{"compound": "Hf2Ti4TaNb2 intermetallic", "space_group": "#2", "method": "r²SCAN", "states at the Fermi level per eV per atom of its element (Hf 5d)": 0.87, "states at the Fermi level per eV per atom of its element (Ti 3d)": 1.02, "states at the Fermi level per eV per atom of its element (Ta 5d)": 0.79, "states at the Fermi level per eV per atom of its element (Nb 4d)": 0.72}
{"compound": "ordered Sr0.625Ca0.375Te", "space_group": "#166", "method": "r2SCAN+rVV10", "mean electron mass [m_e]": 0.39}
{"compound": "rubidium bismuth selenide (Rb3BiSe3)", "space_group": "#198", "method": "HSE", "calculated least direct gap [eV]": 2.89, "calculated band gap with spin-orbit coupling [eV]": 2.54, "calculated least direct gap with spin-orbit coupling [eV]": 2.54}
{"compound": "C3H3CsN2O3S", "space_group": "#14", "method": "r2SCAN+rVV10", "electrons per atom (filled shells, N 2p)": 3.4, "band centre from the valence band top (filled shells, N 2p) [eV]": -4.28, "electrons per atom (filled shells, H 1s)": 0.6, "band centre from the valence band top (filled shells, H 1s) [eV]": -6.74, "electrons per atom (filled shells, S 3p)": 1.5, "band centre from the valence band top (filled shells, S 3p) [eV]": -6.60}